Simulation summary

a (101)-oriented Rh4Pt5Zn surface (P4/mmm, no. 123) (8.1-Å-thick slab) was studied in HSE06, where its vacuum work function equals 4.77 eV.